DFT results

## α-cristobalite SiO2(101) with 4.9 single silanols per nm², surface O atom (bonded to H and Si, and to Hf of the adsorbate; level with the adsorbate-free surface's top heavy atom) beside the adsorbed product of the step Hf-O-H* + AlMe3 → Hf-O-AlMe2* + CH4 (earlier: HfCl4 binds at O-H and loses Cl as HCl, then H2O replaces the grafted group's Cl with OH, releasing HCl (three times)), coverage 0.61 per nm²
r²SCAN on r²SCAN+rVV10 geometries results
remark: the product may have lower forms
ground-state partial charge on O from Bader analysis: -1.46 e
final-state partial charge on O from Bader analysis, including the charge of the core hole: -0.89 e